DFT results

Calculations on AsK2Te3 (space group P21/c, monoclinic) with HSE yield a calculated lowest direct bandgap of 1.52 eV. Calculations on CsSbO3 (space group Fd-3m) with HSE yield a calculated lowest direct bandgap of 1.94 eV. Calculations on In5P3S3 (space group Cm) with HSE yield a calculated lowest direct bandgap of 1.76 eV. With HSE, we obtain for InB3O6 (space group C2) a calculated lowest direct bandgap of 5.59 eV and a calculated fundamental gap including spin–orbit effects of 5.27 eV.